According to HSE06, RbAuCl2 in R-3m has a calculated band gap of 5.0 eV.

At the r2SCAN+rVV10 level, C10H8N2O7P2Sn3 in P-1 shows a mean Bader charge (N) of -1.34 e, a mean Bader charge (H) of 0.08 e, a mean Bader charge (Sn) of 1.43 e, a mean Bader charge (C) of 0.08 e, a mean Bader charge (P) of 3.70 e and a mean Bader charge (O) of -1.50 e.

At the r²SCAN level, AuHfN in I4/mmm shows a states at Fermi level with spin-orbit coupling of 0.20 per eV per atom.

According to r²SCAN, La6Co2Ag in Immm has a volume of 28 Å³/atom.